hybrid DFT (HSE06) predicts that CuBO4H4Cl (space group #85) has an electronic permittivity of 2.74, a refractive index of 1.66, a birefringence of 0.072, a reflectance below the gap of 0.061 and an electronic polarisability of 9.36 Å³ per formula unit. When it is measured, the refractive index is 1.692 (bandylite, at 589 nm, single listed value). DFT (r2SCAN) gives ZnInPS (space group R3m) (at 600 K) a lattice thermal conductivity of 5.7 W/(m K), an isotopically pure lattice thermal conductivity of 5.7 W/(m K), a lattice thermal conductivity in 100 nm grains of 3.1 W/(m K), a lattice thermal diffusivity of 3.2 mm²/s, an isochoric heat capacity of 1.76 MJ/(m³ K) and a heat capacity weighted anharmonic linewidth percent of frequency of 4.6.